{"formula": "GaBeNi2", "sg": "P4/mmm, tetragonal", "xc": "r²SCAN", "V/N [Å^3/atom]": 10.3}
{"formula": "CrFeRb4O8", "sg": "Pmn21, orthorhombic", "xc": "r2SCAN+U", "V/N [Å^3/atom]": 18.4}
{"formula": "SnTiRu2", "sg": "P63/mmc, hexagonal", "xc": "r2SCAN+rVV10", "V/N [Å^3/atom]": 16.7}
{"formula": "Pt3WO6", "sg": "R-3", "xc": "r²SCAN", "V/N [Å^3/atom]": 11.7}